DFT results

At the rev-vdW-DF2 level, loss of the Cp ligand from surface-bound AlCpCl2, with AlCl2 and Cp both left adsorbed, on Al/Ru-terminated RuAl(110) (remark: this method missed its lab check; an adsorbate's ring lies on the surface, and has nearly left its metal) shows an activation barrier from the adsorbed reactant of 0.46 eV.
According to RPBE//rev-vdW-DF2, the reaction Rh(MeCp)(chd)* → Rh(cyclo[CH2CHCHCHCHCH])(MeCp)* + H* on Rh(211) (chd: 1,3-cyclohexadiene) (remark: an adsorbate's ring lies on the surface, and has nearly left its metal; DFT didn't follow the whole path) has an activation barrier from the adsorbed reactant of 0.03 eV.
At the optB88-vdW//rev-vdW-DF2 level, the surface reaction CH3C(O)CHC(CH2)O* → CH3CCHC(CH2)O* + O* over θ-CuAl2(101) (Al/Cu termination) (remark: the same calculation in rev-vdW-DF2 missed its lab check) shows an activation barrier from the adsorbed reactant of 0.51 eV.
At the rev-vdW-DF2 level, the reaction MoO2(acac)2* → MoO2(CH3C(O)CC(CH3)O)(acac)* + H* on Mo(110) precovered with 4.6 O per nm² (1.75 nm² cell, acac: acetylacetonate) (remark: this method missed its lab check on clean surfaces' barriers) shows an activation barrier from the adsorbed reactant of 0.64 eV, an energy of the transition state relative to the gas-phase reactant of -4.87 eV and an energy of the transition state less that on the clean surface, both relative to the gas of 0.53 eV.